First-principles data

Within RPBE on r²SCAN geometries, W solute in MoN (Pnma) (rich limits set by the pure elements or spontaneous vacancies, ignoring other compounds) (remark: the same calculation in r2SCAN missed its lab check; the perfect host can distort, which makes this less sure; this route is in doubt) is found to have a Q (V_Mo mechanism, equilibrium, Mo-rich, from the most stable site) of 3.11 eV and an activation energy for Mo-vacancy-mediated diffusion at equilibrium under N-rich conditions, referenced to the most stable site of 2.67 eV.